Within PBEsol ΔSCF on r²SCAN+rVV10 geometries, a surface Ta atom (bonded to 5 N, and to C of the adsorbate; 0.6 Å below the adsorbate-free surface's top heavy atom; one of 2 alike) beside intact adsorbed thiophene on distorted cubic TaN(100) without adsorbates (coverage 0.65 × 10¹⁴ cm⁻²) (remark: its lab check passed, but had no case like this; the thin slab distorts; the surface is metastable, as it has a lower form; the slab is probably too thin, so it may be 0.4 eV off; its calibration, in a metal, may not carry over) is found to have a Ta 4f7/2 core-level binding energy relative to EF (calibrated against one experimental peak) of 23.66 eV.

Within RPBE ΔSCF on r²SCAN+rVV10 geometries, a surface Ta atom (bonded to H and 10 Ta; level with the adsorbate-free surface's top heavy atom; one of 2 alike) beside reacted OH (split into O (on Ta) and H (on Ta)) on clean Ta(110) (coverage 0.81 × 10¹⁴ cm⁻²) (remark: other products may be lower) is found to have a Ta 4f7/2 core-level binding energy relative to EF (calibrated against one experimental peak) of 21.98 eV and a ΔEB(Ta 4f7/2) relative to the substrate line of 0.42 eV.